First-principles data

GaN(10-10) with a 1:1 F:Ga and 1:1 H:N top-layer termination, after HF adsorption of 2.0 nm⁻² (0.99 nm² cell) was studied in r2SCAN+rVV10 (remark: from a provisional projection), where its mean ICOHP per H–F bond, added H with 1 F neighbours equals -9.22 eV and its mean ICOBI per H–F bond, added H with 1 F neighbors equals 0.65.